First-principles data

At the rev-vdW-DF2//r2SCAN+rVV10 level, HCOOH adsorbed on fluorinated bixbyite Y<sub>2</sub>O<sub>3</sub>(111) with 3.1 bridging F per nm² (molecular adsorption, coverage 0.52 nm⁻²) (remark: not checked against measurements; at best metastable, as a reacted form is lower in r2SCAN+rVV10) shows an adsorption energy, defined as E(adsorbate/surface) − E(surface) − E(free adsorbate) of -1.12 eV. According to HSE06-D3//r2SCAN+rVV10, W(CO)<sub>6</sub>-adsorbed hydroxylated bixbyite In<sub>2</sub>O<sub>3</sub> (111) surface, 3.4 bridging OH groups/nm² (molecular adsorption, coverage 0.56 nm⁻²) (remark: not checked against measurements; a bond of the surface opens) has an adsorption energy, defined as E(adsorbate/surface) − E(surface) − E(free adsorbate) of -1.13 eV. According to r2SCAN+rVV10//rev-vdW-DF2, H2O adsorbed on Rh(211) precovered with 1.7 hfac per nm² (1.78 nm² cell, hfac: hexafluoroacetylacetonate) (remark: the same calculation in rev-vdW-DF2 missed its lab check on clean surfaces; the layer rearranges into a lower form than its reference; the search may have missed a lower arrangement of the layer; the slab's lower magnetic state isn't used) has an energy of adsorption (negative = exothermic) of -1.21 eV. According to r2SCAN+rVV10//rev-vdW-DF2, NO on (CH<sub>3</sub>)<sub>3</sub>CN/Mo(110) at a precoverage of 2.9 (CH<sub>3</sub>)<sub>3</sub>CN/nm² (surface cell area 1.75 nm²) (remark: the same calculation in rev-vdW-DF2 missed its lab check on clean surfaces) has an energy of adsorption (negative = exothermic) of -3.95 eV. According to RPBE//rev-vdW-DF2, Ti(CH3CH(CH3)O)4 adsorbed on Si-terminated C54-TiSi2(111) precovered with 2.8 CH3CH(CH3)O per nm² (surface cell area 1.82 nm²) (remark: the same calculation in rev-vdW-DF2 missed its lab check on clean surfaces; the surface itself rearranges; the search may have missed a lower arrangement of the layer) has an energy of adsorption (negative = exothermic) of 0.97 eV. According to HSE06-D3//r2SCAN+rVV10, SiMe3(NHSiMe3) adsorbed on GaN(0001), with OH on three in four of the top Ga atoms and H2O on the rest (coverage 0.95 per nm², intact) (remark: not checked against measurements; the slab has an unscreened polarization field; the surface is metastable, as it has a lower form) has an adsorption energy, defined as E(adsorbate/surface) − E(surface) − E(free adsorbate) of -0.67 eV. According to ωB97M-V//r2SCAN+rVV10, SiH3(NMe2) adsorbed on AlN(10-10), with one NH2 on each top Al and one H on each top N (molecular adsorption, coverage 1.08 nm⁻²) (remark: not checked against measurements) has an adsorption energy, defined as E(adsorbate/surface) − E(surface) − E(free adsorbate) of -0.49 eV. At the r2SCAN+rVV10 level, Si(OEt)4 adsorbed on fluorinated anatase TiO2(101), with 5.2 terminal F and 5.2 bridging F per nm² (molecular adsorption, coverage 0.86 nm⁻²) (remark: not checked against measurements; the gap nearly closes, so it's sensitive to the cell and method) shows an adsorption energy, defined as E(adsorbate/surface) − E(surface) − E(free adsorbate) of -0.64 eV.